As measured, IrO2 (tetragonal, P42/mnm) has a density of 11.66 g/cm³ and a cohesive energy of 4.6736 eV per atom (0 K). PBE gives pyrite IrO₂ a density of 12.51 g/cm³, an energy above competing phases of 100 meV/atom, a cohesive energy of 5.22 eV/atom and a states at Fermi level of 0.91 per eV per atom.
r2SCAN+rVV10 predicts that La₃Ac₃Sb₂Se₆ (R3) has a density of 7.29 g/cm³, an energy above competing phases of 18 meV/atom and a cohesive energy of 5.40 eV/atom.
r2SCAN+rVV10 gives Pb(BF₄)₂ (P3̄m1) a density of 4.32 g/cm³, an energy above competing phases of 21 meV/atom and a cohesive energy of 5.06 eV/atom.
r2SCAN+U predicts that KBa₂CoO₅ (P1̄) has a density of 4.77 g/cm³ and an energy above competing phases of 90 meV/atom.